Simulation summary

gaseous SiCpMe2, name: (cyclopentadienyl)dimethylsilicon | ωB97M-V//ωB97X-D3(BJ) (remark: not checked against measurements) | vertical ionization energy: 6.98 eV | adiabatic ionization energy: 5.35 eV | vertical electron affinity: 0.61 eV | adiabatic electron affinity: 1.33 eV | anion vertical detachment energy: 1.95 eV
gaseous SnCpCl3, name: trichloro(cyclopentadienyl)tin | ωB97M-V//ωB97X-D3(BJ) (remark: not checked against measurements) | vertical ionization energy: 8.96 eV | adiabatic ionization energy: 8.51 eV | vertical electron affinity: 0.67 eV | adiabatic electron affinity: 2.02 eV | anion vertical detachment energy: 3.40 eV
gaseous Cr(PF3)2, name: bis(trifluorophosphine)chromium | B2GP-PLYP-D3(BJ)//ωB97X-D3(BJ) (remark: not checked against measurements; spin-contaminated) | vertical ionization energy: 6.67 eV | adiabatic ionization energy: 5.26 eV | vertical electron affinity: 1.25 eV | adiabatic electron affinity: 1.42 eV | anion vertical detachment energy: 1.63 eV
gaseous AsCl, name: arsenic monochloride | ωB97M-V//ωB97X-D3(BJ) (remark: not checked against measurements) | vertical ionization energy: 9.00 eV | adiabatic ionization energy: 8.87 eV | vertical electron affinity: 1.16 eV | adiabatic electron affinity: 1.31 eV | anion vertical detachment energy: 1.42 eV
gaseous Ir(allyl), name: (allyl)iridium | PBE0-D3(BJ)//ωB97X-D3(BJ) (remark: not checked against measurements) | vertical ionization energy: 6.96 eV | adiabatic ionization energy: 6.94 eV | vertical electron affinity: 0.70 eV | adiabatic electron affinity: 0.75 eV | anion vertical detachment energy: 0.74 eV
gaseous Mo(CO)4(N2), name: tetracarbonyl(dinitrogen)molybdenum | ωB97M-V//ωB97X-D3(BJ) (remark: far from the other functionals) | vertical ionization energy: 7.98 eV
gaseous HfBr4, name: hafnium tetrabromide | r2SCAN-D4//ωB97X-D3(BJ) (remark: not checked against measurements) | vertical ionization energy: 10.14 eV | adiabatic ionization energy: 10.29 eV | vertical electron affinity: 0.77 eV | adiabatic electron affinity: 1.28 eV | anion vertical detachment energy: 2.18 eV
gaseous WF2, name: tungsten difluoride | ωB97M-V//ωB97X-D3(BJ) (remark: not checked against measurements; a ground state's spin is unsure) | vertical ionization energy: 8.87 eV | adiabatic ionization energy: 8.76 eV | vertical electron affinity: 0.90 eV | adiabatic electron affinity: 0.95 eV | anion vertical detachment energy: 1.34 eV
gaseous SiH2Cl2, name: dichlorosilane (DCS) | PBE0-D3(BJ)//ωB97X-D3(BJ) | vertical ionization energy: 11.28 eV | adiabatic ionization energy: 11.07 eV
gaseous PbI3, name: lead triiodide | ωB97M-V//ωB97X-D3(BJ) (remark: not checked against measurements) | vertical ionization energy: 8.53 eV | adiabatic ionization energy (the cation is rearranged): 7.75 eV | adiabatic electron affinity: 4.32 eV
gaseous BaI, name: barium monoiodide | ωB97M-V//ωB97X-D3(BJ) (remark: not checked against measurements; the neutral has a lower form) | vertical ionization energy: 4.86 eV | adiabatic electron affinity: 1.14 eV
gaseous Mo(SiH3)F5, name: pentafluoro(silyl)molybdenum | ωB97M-V//ωB97X-D3(BJ) (remark: not checked against measurements) | vertical ionization energy: 10.71 eV | adiabatic ionization energy (the cation is rearranged): 6.68 eV | vertical electron affinity: 2.86 eV | adiabatic electron affinity: 3.64 eV | anion vertical detachment energy: 4.37 eV
gaseous MnH2, name: manganese dihydride | CCSD(T)//ωB97X-D3(BJ) (remark: not checked against measurements) | vertical ionization energy: 9.76 eV | adiabatic ionization energy (the cation is rearranged): 8.64 eV
gaseous Ba(OH)2, name: dihydroxobarium | ωB97M-V//ωB97X-D3(BJ) (remark: not checked against measurements) | vertical ionization energy: 9.26 eV | adiabatic ionization energy: 8.10 eV | vertical electron affinity: 0.14 eV | adiabatic electron affinity: 0.21 eV | anion vertical detachment energy: 0.24 eV
gaseous Mg(NH2)(OiPr), name: amido(isopropoxo)magnesium | ωB97M-V//ωB97X-D3(BJ) (remark: not checked against measurements) | vertical ionization energy: 8.90 eV | adiabatic ionization energy: 8.63 eV | adiabatic electron affinity: 0.21 eV | anion vertical detachment energy: 0.82 eV
gaseous IrFCl2, name: dichlorofluoroiridium | CCSD(T)//ωB97X-D3(BJ) (remark: not checked against measurements) | vertical ionization energy: 10.11 eV | vertical electron affinity: 3.06 eV | adiabatic electron affinity: 3.34 eV | anion vertical detachment energy: 3.52 eV
gaseous AlMe3(PH3), name: trimethyl(phosphine)aluminium | r2SCAN-D4//ωB97X-D3(BJ) (remark: not checked against measurements) | vertical ionization energy: 8.68 eV | adiabatic ionization energy: 7.94 eV
gaseous MoCpH, name: (cyclopentadienyl)hydridomolybdenum | B2GP-PLYP-D3(BJ)//ωB97X-D3(BJ) (remark: not checked against measurements; a ground state's spin is unsure) | vertical ionization energy: 6.61 eV | adiabatic ionization energy: 6.35 eV | vertical electron affinity: 0.62 eV | adiabatic electron affinity: 0.73 eV
gaseous Mo(CO)2, name: dicarbonylmolybdenum | CCSD(T)//ωB97X-D3(BJ) (remark: a ground state's spin is unsure) | vertical ionization energy: 7.46 eV
gaseous TeO(OH), name: hydroxooxotellurium | B2GP-PLYP-D3(BJ)//ωB97X-D3(BJ) (remark: not checked against measurements) | vertical ionization energy: 8.61 eV | adiabatic ionization energy: 8.60 eV | vertical electron affinity: 1.33 eV | adiabatic electron affinity: 1.64 eV | anion vertical detachment energy: 1.86 eV
gaseous Ti(NH2)3, name: triamidotitanium | B2GP-PLYP-D3(BJ)//ωB97X-D3(BJ) (remark: not checked against measurements) | vertical ionization energy: 6.35 eV | adiabatic ionization energy: 6.26 eV
gaseous InH2(NHtBu), name: (tert-butylamido)dihydridoindium | PBE0-D3(BJ)//ωB97X-D3(BJ) (remark: not checked against measurements) | vertical ionization energy: 8.05 eV | adiabatic ionization energy: 7.50 eV | adiabatic electron affinity: 0.43 eV | anion vertical detachment energy: 1.14 eV
gaseous Al(NH3), name: amminealuminium | CCSD(T)//ωB97X-D3(BJ) (remark: not checked against measurements; a structure keeps a stray imaginary mode) | vertical ionization energy: 4.94 eV | adiabatic ionization energy: 4.96 eV | adiabatic electron affinity (the anion is in loosely held pieces): 0.14 eV
gaseous Al(tBu), name: (tert-butyl)aluminium | PBE0-D3(BJ)//ωB97X-D3(BJ) | vertical ionization energy: 7.08 eV | adiabatic ionization energy: 6.83 eV